Hf(NEtMe)4 adsorbed on Si(100)-(2×1), with one NH2 and one H on each dimer, and every NH2 on the same side of the row, intact molecule, surface coverage 0.42 nm^-2
functional: r2SCAN+rVV10
remark: not checked against measurements
adsorbate binding energy Eb (more negative = stronger binding): -0.92 eV

RuO₄ adsorbate on non-crystalline SiO₂ with an areal density of 4.1 OH groups per nm², intact molecule, surface coverage 0.69 nm^-2
functional: RPBE-D3//r2SCAN+rVV10
remark: the same calculation in r2SCAN+rVV10 missed its lab check; one small patch, and a learned potential made the glass; the surface is metastable, as it has a lower form
adsorbate binding energy Eb (more negative = stronger binding): -0.63 eV

Ni(iPr-amd)2 adsorbed on Al/Ni-terminated NiAl(110) precovered with 2.4 CH3 per nm², 1.64 nm² cell, iPr-amd: N,N'-diisopropylacetamidinate
functional: optB88-vdW//rev-vdW-DF2
remark: the same calculation in rev-vdW-DF2 missed its lab check on clean surfaces
adsorption energy ΔE_ads (exothermic negative): -1.88 eV

cyclopentadiene (C5H6) on the mixed Al/Co termination of CoAl(110)
functional: RPBE//rev-vdW-DF2
remark: the same calculation in rev-vdW-DF2 missed its lab check
adsorption energy ΔE_ads (exothermic negative): -0.71 eV
formation energy ΔEf with respect to gaseous CH₄ and H₂: 5.79 eV

Cl₂ on hydroxylated α-Al₂O₃(0001) with 15.3 bridging OH per nm², intact molecule, surface coverage 0.73 nm^-2
functional: RPBE-D3//r2SCAN+rVV10
remark: not checked against measurements
adsorbate binding energy Eb (more negative = stronger binding): -0.60 eV

BF3 adsorbed on Mo(321)
functional: rev-vdW-DF2
remark: this method missed its lab check
adsorption energy ΔE_ads (exothermic negative): -0.76 eV
formation energy w.r.t. HF(g) + BH₃(g) + H₂(g): -4.91 eV

S adatom on clean m-ZrO₂(1̄11), adsorbate density 0.75 nm^-2
functional: r2SCAN+rVV10
remark: not checked against measurements
adsorbate binding energy Eb (more negative = stronger binding): -2.73 eV

H2O adsorbed on Ge(110), with one H on each top Ge atom, coverage 0.74 per nm², intact
functional: ωB97M-V//r2SCAN+rVV10
remark: not checked against measurements
adsorbate binding energy Eb (more negative = stronger binding): -0.14 eV